{"formula": "Sr₂BiI", "sg": "R3̄m, #166", "xc": "r²SCAN", "volume [Å³/atom]": 41.4}
{"formula": "Ni₉Hf₇Ti₂", "sg": "Cm, #8", "xc": "GGA-PBEsol", "volume [Å³/atom]": 14.9}